[DFT-PBE] ordered Ir2NiPdGe1.5Si2.5 (Pm) (remark: doubtful: it includes the strain energy of another functional's geometry): formation energy = -0.5 eV per atom
[SevenNet-l3i5 (machine-learned potential)] CdAu3P6 (C2): formation energy = -0.1 eV per atom
[PET-OMAD-S (machine-learned potential)] WMoS4 (Cm) (remark: doubtful: it includes the strain energy of another functional's geometry): formation energy = -0.9 eV per atom
[SCAN] BaTeO3 (barium tellurite) (P2_1/m) (remark: doubtful: it includes the strain energy of another functional's geometry): formation energy = -2.2 eV per atom
[DFT-PBE] CrB-type yttrium monosilicide (Cmcm): formation energy = -0.9 eV per atom [lab value: formation enthalpy -135 kJ/mol, or -0.698 eV/atom (298 K)]
[DFT-r2SCAN] NbSiC2 (P6_3mc): formation energy = 0.0 eV per atom
[DFT-PBEsol] Hf4TiC5 (R-3m): formation energy = -1.0 eV per atom
[MACE-MPA-0 (machine-learned potential)] A-type lutetium oxide: formation energy = -3.8 eV per atom [lab value: Lu2O3 (Ia-3): formation enthalpy -449.8 kcal/mol (298 K)]
[DFT-PBEsol] ordered Ta0.75Nb0.25C (Pm-3m): formation energy = -0.7 eV per atom
[DFT-r2SCAN] Ba2BiPbO6 (C2/m): formation energy = -2.0 eV per atom
[PET-OMat-S+D3(BJ) (machine-learned potential)] ScCl3 (scandium chloride) (R-3): formation energy = -2.4 eV per atom [lab value: formation enthalpy -925.1 kJ/mol (298 K)]
[DFT-PBEsol] KAlF4 (potassium tetrafluoroaluminate) (I-4m2): formation energy = -3.2 eV per atom
[PET-OMat-S+D3(BJ) (machine-learned potential)] ordered Ga0.5Al0.5N (Cm): formation energy = -1.1 eV per atom
[DFT-PBEsol] In2GaAl3P6 (Cm): formation energy = -0.4 eV per atom
[MACE-MPA-0 (machine-learned potential)] 1T-HfSe2 (P-3m1) (remark: doubtful: it includes the strain energy of another functional's geometry): formation energy = -1.3 eV per atom
[PET-OMat-S (machine-learned potential)] MnCoNi2 (Pmmm): formation energy = 0.0 eV per atom
[rSCAN] ScAlAs2 (R-3m) (remark: doubtful: it includes the strain energy of another functional's geometry): formation energy = -0.9 eV per atom
[r2SCAN+D4] ordered In0.5Ga1.5O3 (R3) (remark: doubtful: it includes the strain energy of another functional's geometry): formation energy = -2.0 eV per atom
[r2SCAN+D3(BJ)] WMoP2I2 (Pmc21): formation energy = 0.0 eV per atom
[PET-OMAD-S (machine-learned potential)] Tl2Ga2SeTe3 (Pma2): formation energy = -0.4 eV per atom
[PET-MAD-S 1.6 (machine-learned potential)] TaB (tantalum monoboride) (Cmcm): formation energy = -0.9 eV per atom
[DFT-PBE] Sn2GeTe5Se, sheet: formation energy = 0.0 eV per atom
[PET-MAD-S 1.6+D3(BJ) (machine-learned potential)] B2 potassium iodide: formation energy = -1.9 eV per atom [lab value: KI (NaCl type, Fm-3m): formation enthalpy -78.3 kcal/mol, or -1.7 eV/atom (298 K)]
[r2SCAN+D3(BJ)] ordered InS0.5Se0.5 (Cm) (remark: doubtful: it includes the strain energy of another functional's geometry): formation energy = -0.7 eV per atom